Q: What does r2SCAN+rVV10 with HSE06 band edges give for Pmmn TaNi3(001) on R-3c RhF3(0001) (remark: this method failed a lab check: a barrier's change between two metals on one substrate)?
A: The electron barrier is 1.24 eV and the hole barrier is 1.96 eV.

Q: What does r2SCAN+rVV10 give for Pt(111) in contact with YAlO3(001) (remark: this method failed a lab check: a work of adhesion's change between two substrates)?
A: The work of separation is 1.54 J/m², the work of adhesion (at most twice the metal's surface energy) is 1.54 J/m² and the contact angle is 105 degrees.

Task: estimate the r2SCAN+rVV10 result for I41/amd TaBO4(100) on Pm-3m PbTiO3(110).
Answer: work of separation 2.15 J/m², shortest distance across 2.02 Å and interface dipole 1.46 eV

Task: estimate the DFT-r2SCAN result for Ag3In in contact with GaAs(110).
Answer: interface energy 0.74 J/m²

Task: estimate the r2SCAN+rVV10 result for Pnnm InS(010) on R-3m SrZrN2(10-14).
Answer: work of separation 0.89 J/m², shortest distance across 2.06 Å and interface dipole 2.67 eV

Task: estimate the DFT-r2SCAN result for ReSi on amorphous Al2O3 (remark: a learned potential made the glass).
Answer: work function of the parted electrode 4.733 eV and unrelaxed work of separation 1.358 J/m²

Task: estimate the DFT-r2SCAN result for Pt3Sn in contact with Si(100).
Answer: interface energy -1.17 J/m²

Task: estimate the r2SCAN+rVV10 result for C2/m NbSb2(20-1) grown on P4/nmm SrHCl(001) (remark: this method failed a lab check: work of separation).
Answer: work of separation 0.24 J/m²

Q: What does r2SCAN with HSE06 band edges give for AuAl2 on InP(001) (remark: this method failed a lab check: a barrier's change between two contacts on one III–V crystal; this method failed a lab check: a barrier's change between two nitrides or other such compounds on Si or Ge)?
A: The electron barrier is 0.40 eV and the hole barrier is 0.94 eV.

Task: estimate the r2SCAN+rVV10 with HSE06 band edges result for ML α-In2Se3 (tetrahedral In down) in contact with VN(100) (remark: this method failed a lab check: a barrier's change between two contacts, against spectra).
Answer: electron barrier 0.047 eV and hole barrier 1.49 eV

Task: estimate the a dielectric-dependent hybrid + spin-orbit coupling result for the β-(AlxGa1−x)2O3 (x = 0.75)/β-Al0.5In0.25Ga1.25O3 heterojunction on a (010) β-Al0.5Ga1.5O3 substrate (remark: this method failed a lab check: barrier for holes).
Answer: hole barrier from the first layer into the second -0.262 eV

Task: estimate the r2SCAN+rVV10 result for P4/mmm CoPt(101) on Fd-3m YRh2(111).
Answer: work of separation 3.74 J/m², shortest distance across 2.74 Å and contact potential 1.49 eV

Q: What does r2SCAN with hybrid band edges give for amorphous Ga0.7Mg0.3O1.16N0.13 on Si (remark: a learned potential made the glass; this method failed its lab check)?
A: The electron barrier is -0.106 eV and the hole barrier is 3.561 eV.

Task: estimate the r2SCAN with HSE06 band edges result for VNi2Ga in contact with H-terminated diamond(111) (remark: this method failed its lab check).
Answer: electron barrier 4.81 eV and hole barrier 0.49 eV

Task: estimate the r2SCAN+rVV10 result for Fm-3m NdS(100) grown on Fm-3m NiO(100).
Answer: shortest distance across 2.35 Å and interface dipole -1.49 eV

Q: What does r2SCAN+rVV10 give for R-3m PdCoO2(01-12) grown on P-31m BaSb2O6(11-20)?
A: The shortest distance across is 1.84 Å and the interface dipole is -0.41 eV.